We ran r2SCAN+rVV10//rev-vdW-DF2 on the reaction Rh(acac)3* + H* → Rh(acac)2* + Hacac* on Rh(211) precovered with 10.1 H per nm² (1.78 nm² cell, Hacac: acetylacetone (enol), acac: acetylacetonate) (remark: the same calculation in rev-vdW-DF2 missed its lab check on clean surfaces' barriers; the energy of spin polarization is rev-vdW-DF2's; the barrier may be too low, as DFT didn't follow the whole path; a lower path may have been missed; only an estimate, as no saddle converged; the slab's lower magnetic state isn't used) and found that its activation barrier from the separately adsorbed reactants is 2.16 eV.